Calculated properties

We ran HISS+SOC on Ga7AsSb6 (space group #119) (constrained to the In7AsSb6 lattice) (remark: doubtful: so small a gap may close between the k-points) and found that its calculated band gap is 0.1 eV.
When C3H9ClSi (space group P21/m) (at 2 GPa) is calculated with HSE06+D3, the calculated band gap is 7.7 eV.
When LiYTi2O6 (space group #146) (uniaxial [11-20] strain of -0.5%) is calculated with PBEsol0, the calculated band gap is 5.6 eV.
When ordered PbS0.25Te0.75 (space group #123) (uniaxial [001] strain of +1%) is calculated with HSE06, the calculated band gap is 0.6 eV.